{"compound": "O3 adsorbed on unpassivated 4H-SiC(11-20)", "system": "associative (non-dissociative) adsorption at 0.93 nm⁻²", "method": "r2SCAN+rVV10", "remark": "at best metastable, as a reacted form is lower in r2SCAN+rVV10", "shortest O(adsorbate)-Si(surface) bond length [Å]": 1.71, "shortest O(adsorbate)-C(surface) bond length [Å]": 1.42, "maximum change in O–O bond length upon adsorption [Å]": 0.221}
{"compound": "OH adsorbed on Ru/Si-terminated CsCl-type RuSi(110) precovered with 13.4 O per nm²", "system": "0.97 nm² cell", "method": "rev-vdW-DF2", "remark": "the surface itself rearranges; the layer rearranges into a lower form than its reference; may include a further rebuilding of the surface", "shortest adsorbate-to-substrate O–Si bond distance [Å]": 1.65, "O–H bond length in the adsorbate [Å]": 0.97}